First-principles data

SnSiSe4 in C2 | DFT (PBE) | calculated band gap 0.9 eV
beryllium in P6_3/mmc, at p = 16 GPa | DFT (PBEsol) | resistivity times mean free path, ρλ (along c) 24.52 10⁻¹⁶ Ω m²